AgPdCl6 in C2/c by r2SCAN+rVV10 -> magnetic moment 0.00 μB per atom
Ti2Pd3Pt in #65 by r²SCAN -> magnetic moment 0.22 μB per atom
ordered LaMnGe0.5Si0.5 in #99 by r²SCAN -> magnetic moment 0.00 μB per atom
FeGe2O4 in #91 by r2SCAN+U -> magnetic moment 0.57 μB per atom
GdRu4Sn6 in #121 by r²SCAN -> magnetic moment 0.00 μB per atom
Rb2CaNpO6 in #225 by r²SCAN -> magnetic moment 0.10 μB per atom
cobalt trifluoride (CoF3) in #12 by r2SCAN+U+rVV10 -> magnetic moment 0.00 μB per atom
VRh3Zn2 in #123 by r²SCAN -> magnetic moment 0.00 μB per atom
CaFeF4 in #140 by r2SCAN+U -> magnetic moment 0.00 μB per atom
AgPu2O8 in C2/m by r²SCAN -> magnetic moment 0.00 μB per atom
CrPt9Al2 in #123 by r²SCAN -> magnetic moment 0.00 μB per atom
Cs2PaCl6 in P-3m1 by r2SCAN+rVV10 -> magnetic moment 0.11 μB per atom
Ba2Zn(P3O9)2(O2)5 in #15 by r²SCAN -> magnetic moment 0.27 μB per atom
beta-chromium phosphate by r2SCAN+U -> magnetic moment 0.00 μB per atom
TiFe6Al5 in #12 by r²SCAN -> magnetic moment 0.00 μB per atom
NaUO2Br2 in #38 by r2SCAN+U -> magnetic moment 0.00 μB per atom
MnAu4Al2 in I4/mmm by r²SCAN -> magnetic moment 0.00 μB per atom
NbPtGe in P-62m by r²SCAN -> magnetic moment 0.00 μB per atom
RbRh4O8 in #12 by r²SCAN -> magnetic moment 0.00 μB per atom
CaFeSi in #129 by r²SCAN -> magnetic moment 0.00 μB per atom
CsTlV2Br8 in #148 by r2SCAN+U+rVV10 -> magnetic moment 0.33 μB per atom
Fe3Rh3Ir2 in #47 by r²SCAN -> magnetic moment 0.00 μB per atom
Ca6Zn2Al in #71 by r²SCAN -> magnetic moment 0.01 μB per atom
garnet-type Mn3Fe2Ge3O12 by r2SCAN+U -> magnetic moment 0.25 μB per atom
Cu5MgO8 in #216 by r²SCAN -> magnetic moment 0.00 μB per atom
Sr4CoRe2O12 in #166 by r2SCAN+U -> magnetic moment 0.00 μB per atom
CeOsSi in #129 by r²SCAN -> magnetic moment 0.00 μB per atom
Mg2FeCo3 in R-3m by r²SCAN -> magnetic moment 1.22 μB per atom
Co2HfGe in Cmcm by r²SCAN -> magnetic moment 0.00 μB per atom
FePd3Pt4 in #12 by r²SCAN -> magnetic moment 0.74 μB per atom
Cu2MgO4 in #63 by r²SCAN -> magnetic moment 0.00 μB per atom
CaVF6 in #12 by r2SCAN+U -> magnetic moment 0.12 μB per atom